DFT results

single Y atom on freestanding 1H-phase MoTe<sub>2</sub> monolayer with two Te vacancies on opposite faces at nearest sites by HSE06+rVV10 on r2SCAN+rVV10 geometries (remark: the same calculation in r2SCAN+rVV10 missed its lab check) → E<sub>bind</sub> at the most favourable binding site, free-atom reference, positive when bound 6.25 eV, transition-state energy relative to the isolated atom, for passage through the sheet -4.89 eV, energy at the global minimum site vs. adatom on the pristine sheet -4.24 eV, energy at the top of the pass-through path measured from the adatom state on the pristine monolayer -2.87 eV
the gas-phase dissociative ionization e⁻ + ZnClBr → ZnBr⁺ + Cl + 2 e⁻ by B2GP-PLYP-D3(BJ)//ωB97X-D3(BJ) (remark: not checked against measurements) → thermochemical onset at 0 K 12.95 eV
Fe replacing Ga at the 180° (10-10) DW in wurtzite-phase GaN, zigzag inversion domain boundary (IDB*), charge state q = 0, one defect per 99 Å² of wall, planar wall motion by LDA on r2SCAN+rVV10 geometries (remark: not checked against measurements) → energy barrier for the domain wall to step through the defect in the easier direction 3.196 eV, E<sub>a</sub> for the wall step through the defect, harder direction 3.269 eV, ΔE<sub>barrier</sub> for the DW to pass the defect, overall, easier direction 3.544 eV, highest overall energy barrier for domain-wall motion past the defect in the harder direction 3.545 eV, activation energy for motion of an equal area of pristine domain wall 3.459 eV
an O vacancy holding one H in amorphous Ga-Zn oxide (Ga:Zn = 1:5), mean over sites by HSE06 (relaxed in HSE06) + transition-state theory with r2SCAN prefactors (remark: a learned potential made the glass; not checked against measurements) → log10 of the hop rate (s⁻¹) for the lowest-barrier H jump between metal atoms, charge state +1, 100 °C -5.8, log10 of the hop rate (s⁻¹) for the lowest-barrier H jump between metal atoms, charge state +1, 250 °C -0.3, log10 of the hop rate (s⁻¹) for the lowest-barrier H jump between metal atoms, charge state +1, 400 °C 2.8
amorphous In-Ga-Zn-O (In:Ga:Zn = 1:3:2), O atom (of a hydroxyl; neighbours Ga at 1.99 Å (which has 5 O), Ga at 2.00 Å (4 O), In at 2.44 Å (6 O); H at 0.970 Å; 0.97 Å from the defect) at interstitial H (charge +1; as a hydroxyl; nearest metals Ga at 2.5 Å, Ga at 2.6 Å, In at 2.9 Å, In at 3.3 Å and Zn at 3.5 Å), broadened by 1 eV, energy scale aligned to the experimental peak of ZnO by r2SCAN with a full core hole (remark: not checked against measurements; a learned potential made the glass) → O K-edge absorption cross section at the 1st of 2 peaks 1.46 Mb, peak absorption cross section at the oxygen K edge (2nd peak out of 2) 0.45 Mb
amorphous Ga-Zn oxide (Ga:Zn = 1:2), 11 O atoms (those within 4 Å of the defect) at an O vacancy (charge +2; the missing O was bonded to 1 Ga and 3 Zn; nearest metals Ga at 2.1 Å, Zn at 2.2 Å, Zn at 2.4 Å, Zn at 3.1 Å and Zn at 3.1 Å) by DFT-r2SCAN (remark: not checked against measurements; a learned potential made the glass; without the cell's charged background, about 0.2 eV higher per unit of positive charge) → mean O 1s ΔBE (initial state, same atoms, defective minus defect-free) 0.26 eV
vapor-phase Co(CO)<sub>2</sub>(NO)(PH<sub>3</sub>) splitting into neutral Co(CO)(NO)(PH<sub>3</sub>) and CO fragments by ωB97M-V//ωB97X-D3(BJ) (remark: not checked against measurements; spin-contaminated) → BDE(0 K) 1.21 eV
Si dangling bond (backed by three O) near the interface of nitrided SiO2 on Si0.75Ge0.25(110) strained to Si, 6.1 Å into the amorphous SiO2 from interface 1, total charge 0, reaction: Si• + H2 → Si-H + H by RPBE + transition-state theory with a kT/h prefactor (remark: one path at one site in one model; the same calculation in HSE06 missed its lab check) → log10 of the ZPE-corrected forward rate constant in s⁻¹ at 125 °C 7.4, log10 of the ZPE-corrected forward rate constant in s⁻¹ at 400 °C 9.9
gas-phase insertion TS for TiF<sub>4</sub> + SiCl<sub>2</sub> → Ti(SiCl<sub>2</sub>F)F<sub>3</sub>, via the spin-singlet route by ωB97X-D3(BJ) → interatomic distance R(Ti-F) of the cleaving bond 1.88 angstrom, bond order (Mayer) of the Ti–F bond undergoing cleavage 0.59, d(Ti–Si) of the forming bond 2.69 angstrom, forming-bond Ti-Si Mayer BO 0.50, d(Si–F) of the forming bond 2.16 angstrom, forming-bond Si-F Mayer BO 0.32
bare Cu(111), reaction Hf(NO3)4 → HfN4O12* (with its ring open) at a full inhibitor layer of butanethiol (bound by BuSH → C4H9S* + ½ H2; 6.1 per nm²), 1.48 nm² cell by r2SCAN+rVV10 (remark: a surface atom is drawn up, over an unknown barrier; an unconfirmed saddle) → QTAIM charge of the reacting Cu atom at the transition state 0.61 e, QTAIM charge of the reacting O atom at the transition state -0.96 e, QTAIM charge of the reacting N atom at the transition state 0.56 e
gas-phase dissociation AsH(iPr) → AsH + iPr by CCSD(T)//ωB97X-D3(BJ) (remark: not checked against measurements) → BDE(0 K) 2.26 eV
Ni substituting for Si at the coincidence interface of Si-terminated NiSi2(111) with Ti-terminated TiN(111), 1 antisite/0.88 nm², 7:12 surface-cell match, twist angle 10.9°, strain in TiN of -2.8% and -2.8% by DFT-r2SCAN (remark: this method missed its lab check; an idealized interface, with no sites tried inside the TiN; the conductor would break within itself first) → negative of the Rice–Wang embrittling potency for an antisite atom on the NiSi<sub>2</sub> fracture surface 0.10 eV, change in the work of separation per unit area for an antisite atom on the NiSi<sub>2</sub> fracture surface 0.02 J/m²
tantalum triselenide (space group P2<sub>1</sub>/m), DFT-r2SCAN optimised structure, b<sub>0</sub> < a<sub>0</sub> < c<sub>0</sub> by DFT-r2SCAN (remark: without dispersion, so weakly bound layers or chains may lie too far apart) → average Fermi velocity 2.57 ×10⁵ m/s
substitutional W at the Rh site 2.3 Å below the Al/Rh-terminated RhAl(110) surface by r2SCAN+rVV10 on rescaled rev-vdW-DF2 geometries (remark: the same calculation in rev-vdW-DF2 missed its lab check on pure metals) → W-for-Rh substitution energy vs. solid tungsten and rhodium 3.87 eV, segregation energy relative to the equivalent site 4.3 Å below the surface (negative if this site is favored) 0.15 eV
the reaction Sc(C2H5)I2* + H* → ScI2* + C2H6* on Al/Sc-terminated Al3Sc(111) by harmonic transition-state theory on optB88-vdW//rev-vdW-DF2 (remark: the same calculation in rev-vdW-DF2 missed its lab check on barriers; the saddle is only one stage's, and another may be higher; DFT didn't follow the whole path) → log10 of the forward rate constant in site⁻¹ s⁻¹ at 200 °C and unit coverages 4.7, log10 of the forward rate constant in site⁻¹ s⁻¹ at 300 °C and unit coverages 6.2, log10 of the forward rate constant in site⁻¹ s⁻¹ at 400 °C and unit coverages 7.3, log10 of the reverse rate constant in s⁻¹ at 300 °C, per site at unit coverages 7.2
wurtzite AlN (space group P63mc), interstitial O by r2SCAN with HSE06 band edges (remark: a lower state may be missing) → upper limit of the stable charge-state range 1 e, lowest stable net charge -2 e